Computed values

At the rev-vdW-DF2 level, MnN<sub>2</sub>Se<sub>2</sub> (space group P-3m1) ((0001)-plane biaxial strain: -1.5%) shows a net spin moment of 0.53 μ_B/atom.
According to PBEsol, Mn<sub>4</sub>PtPdNi<sub>2</sub> (space group Cmmm) (at a pressure of 10 GPa) has a net spin moment of 0.95 μ_B/atom.
According to HSE06, Ba2UMnS6 (space group Fm-3m) (+1% uniaxial strain along [110]) has a net spin moment of 0.50 μ_B/atom.
At the PBEsol level, RuNi<sub>3</sub>Ag<sub>3</sub>Al (space group R3m) shows a net spin moment of 0.22 μ_B/atom.